crystal, space group, method, remark, energy of mixing from Cs2SrMnBr6 and Cs2SrMnI6 in the Fm-3m structure [meV/atom]
MnSrCs2I4Br2, I4/mmm, MACE-MPA-0 (machine-learned potential), doubtful: the cell and its end members may not have kept one structure, -2.352
Cs2SrMnI2Br4, I4/mmm, r²SCAN+rVV10, doubtful: the cell and its end members may not have kept one structure, 6.426